Computed values

[HSE06] CoAl2 (P4/mmm): incompressibility = 138 GPa